Computed values

Sn4C3Ge (R3m), neutral Sn-on-Ge antisite, 32-atom cell, from the pure elements
functional: PET-MAD-S 1.6 (machine-learned potential)
formation energy E_f: 0.7 eV

ordered Ge0.7Si0.3 (Imm2, no. 44), neutral missing Ge atom (V_Ge) (site 2 of 4), 30-atom host supercell, Si-rich regime
functional: DFT (PBEsol)
remark: doubtful
formation energy E_f: 2.6 eV

Al2Te3 (R3), neutral Te vacancy (site 3 of 4), 30-atom cell, Al-rich
functional: DFT-LDA
remark: doubtful: it includes the strain energy of another functional's geometry
formation energy E_f: 2.7 eV

RuNiAgAl2 (I4mm), neutral Ni-on-Ru antisite, 25-atom cell, from the pure elements
functional: PET-OMat-S (machine-learned potential)
formation energy E_f: -0.3 eV

Ba2ZrSnO6 (I4/m, no. 87), neutral interstitial Cu (Cu_i), 30-site supercell, all Δμ = 0 relative to the elemental phases
functional: LAK
remark: doubtful: it includes the strain energy of another functional's geometry
formation energy E_f: 5.7 eV

HfVH4 (R-3m, no. 166), neutral Hf on the vanadium site (Hf_V), 24-site supercell, all Δμ = 0 relative to the elemental phases
functional: DFT-LDA
remark: doubtful: it includes the strain energy of another functional's geometry
formation energy E_f: -1.3 eV

tungstenite (WS2) (P6_3/mmc, no. 194), neutral S on the W site (S_W), 24-atom host supercell, W-rich regime
functional: PET-OMAD-S+D3(BJ) (machine-learned potential)
formation energy E_f: 6.8 eV

CaCN2 (C2/m, no. 12), neutral missing Ca atom (V_Ca), in-plane strain: -0.5% biaxial, plane: (0001), cell size: 32 atoms, μi = μi(pure element)
functional: DFT (PBEsol)
formation energy E_f: 8.1 eV

InGa5P2As4 (Pm), neutral As vacancy (site 1 of 4), 24-atom cell, from the pure elements
functional: DFT (PBEsol)
formation energy E_f: 2.5 eV

InGa2AlSb4 (Pmm2), neutral Al vacancy, 32-atom cell, from the pure elements
functional: DFT-LDA
remark: doubtful: it includes the strain energy of another functional's geometry
formation energy E_f: 2.5 eV

TiMoS2Se2 (P3m1, no. 156), neutral interstitial F (F_i), 24-site supercell, all Δμ = 0 relative to the elemental phases
functional: r²SCAN+D3(BJ)
formation energy E_f: -2.5 eV

NiTe2 (Pa-3, no. 205), neutral missing Ni atom (V_Ni), 24-atom host supercell, Te-rich regime
functional: SevenNet-l3i5 (machine-learned potential)
formation energy E_f: 0.0 eV

GaAlPSb (R3m, no. 160), neutral missing P atom (V_P), 28-site supercell, all Δμ = 0 relative to the elemental phases
functional: MACE-MPA-0 (machine-learned potential)
formation energy E_f: 2.2 eV

Sc2AlN3 (P-3m1, no. 164), neutral missing Sc atom (V_Sc) (site 3 of 3), 48-site supercell, all Δμ = 0 relative to the elemental phases
functional: r2SCAN meta-GGA
remark: doubtful: it includes the strain energy of another functional's geometry
formation energy E_f: 10.2 eV

TiNbSi4 (F222, no. 22), neutral missing Si atom (V_Si) (10-fold site), 36-site supercell, all Δμ = 0 relative to the elemental phases
functional: DFT (PBEsol)
formation energy E_f: 2.7 eV

Sc2GaAlN4 (P3m1, no. 156), neutral missing N atom (V_N) (next to 4 Sc), 32-site supercell, all Δμ = 0 relative to the elemental phases
functional: DFT (PBEsol)
formation energy E_f: 4.5 eV